DFT results

B1 ZnPo by PBEsol (remark: without LO-TO splitting) -> ω_max(Γ) 84 cm-1
MgAu4As2 [P4_2/mnm], using the MgAu4P2 cell parameters by PBEsol+D3 -> N(E) within ~0.4 eV of EF 0.194 states/eV per atom
BaSiN2 [I-42d] by SCAN+rVV10 -> effective mass of electrons 0.76 m_e
YRu2GeC [Cmcm] by PBEsol -> a-axis lattice constant 3.840 Å, lattice parameter b 11.03 Å, lattice parameter c 7.208 Å, theoretical density 8.174 g cm⁻³, average nearest-neighbour interatomic distance 2.138 Å